Simulation summary

crystal; space group; functional; formation energy [eV atom⁻¹]
monoclinic sodium lanthanum plutonium telluride (Na3LaPu2Te6); C2/m, no. 12; r2SCAN+rVV10; -1.5
trigonal lanthanum yttrium nickel silicide (LaYNi2Si2); P-3m1, no. 164; DFT-r2SCAN; -0.8
CsHSeO3; P-1; DFT-r2SCAN; -1.3
Sc2RuP; Amm2; DFT-r2SCAN; -1.0